Computed values

BaMg2Sb2 (I4/mmm), element: Ba
functional: PBEsol, harmonic
root-mean-square displacement of Ba along one axis at 298 K by PBEsol: 0.149 Å